Computed values

BaCaMgAl [F-43m] by r2SCAN → interband contribution to ε2 at 0.5 eV 46, interband contribution to ε2 at 0.75 eV 28, interband contribution to ε2 at 1 eV 23, interband contribution to ε2 at 1.25 eV 18, interband contribution to ε2 at 1.5 eV 20, interband contribution to ε2 at 2 eV 19